DFT results

formula	symmetry	case	theory	remark	result
Ga₃AlB₄N₈	Cm	neutral missing Ga atom (v(Ga)) (site 1 of 2), 32-atom cell	HSE06	doubtful: the moment doesn't fit the electron count, so bands are partly filled on this k-mesh	theoretical max. energy gap near E_F 1.508 eV; theoretical E_gap (HOMO-LUMO) 0.000 eV; M_tot per cell 2 μ_B; maximum atom-resolved spin moment 0.581 μ_B
K3Ni2F7	I4/mmm	Ba substituting for K (9-fold site), 1 in 6	PBEsol	not the ground state	theoretical max. energy gap near E_F 0.425 eV; theoretical E_gap (HOMO-LUMO) 0.000 eV
SrGeV₂O₈	P3̄	neutral missing vanadium atom (Va(V)), 36-atom cell	HSE06	-	theoretical max. energy gap near E_F 2.247 eV; theoretical E_gap (HOMO-LUMO) 2.247 eV; M_tot per cell 1 μ_B; maximum atom-resolved spin moment 0.584 μ_B
CdHgZnTe₃	P3m1	Ga incorporated on the Cd sublattice (Ga(Cd)) (site 2 of 2), 1 in 8	HSE06	-	theoretical max. energy gap near E_F 0.550 eV; theoretical E_gap (HOMO-LUMO) 0.000 eV